DFT (r2SCAN) predicts that BaSi$_6$N$_8$ (Imm2) (strained +1.8% in shear between [001] and [010]) has an electron effective mass m* of 1.11 m₀. DFT (LDA) gives InScYN$_3$ (P3m1) (strained +2.4% in shear between [11-20] and [0001]) (remark: doubtful) an electron effective mass m* of 0.48 m₀. DFT (PBE) gives GeZr$_3$O$_8$ (I4/mmm) a softest optical mode frequency at q = 0 (negative if unstable) of -527.9 cm-1. DFT (PBEsol) predicts that InB$_2$N$_3$ (Cmc2$_1$) (ε$_{biax}$ = -0.75% in the (100) plane) (remark: without LO-TO splitting) has a highest-frequency Γ mode without LO–TO splitting of 1050 cm-1.